DFT results

C (carbon) (space group P63/mmc), graphitic lattice, [-12-10] shear loading on (10-10), otherwise stress-free by optB88-vdW (remark: past the first instability in r2SCAN+rVV10) → shear component of the Cauchy stress at an imposed shear strain of 38.5% 102.3 GPa
CoAl (space group Pm-3m), in shear on (110) along [1-11], other stresses relaxed by DFT (PBEsol) → shear component of the Cauchy stress at an imposed shear strain of 21% 12.7 GPa, shear component of the Cauchy stress at an imposed shear strain of 24.5% 13.2 GPa, shear component of the Cauchy stress at an imposed shear strain of 28% 13.8 GPa, shear component of the Cauchy stress at an imposed shear strain of 31.5% 13.9 GPa, shear component of the Cauchy stress at an imposed shear strain of 35% 13.6 GPa, shear component of the Cauchy stress at an imposed shear strain of 38.5% 13.1 GPa